DFT results

compound, symmetry, functional, result
S5W2, P3m1, r²SCAN+rVV10, ρ_calc 6.71 g/cc; signed distance to the hull of all other phases (positive above) 24 meV atom⁻¹; cohesive energy 5.36 eV atom⁻¹; electronic density of states at the Fermi level N(E_F) 0.05 per eV per atom
ScMgNi5, R3m, r2SCAN, net magnetization 0.18 Bohr magnetons per atom
FeO5SiV, C2/c, r²SCAN+U, E(lowest non-altermagnetic order) − E(lowest altermagnetic order) 0.0 meV per magnetic atom
B18C2Ti11, Immm, r2SCAN, elastic shear modulus 252.6 GPa; E 574 GPa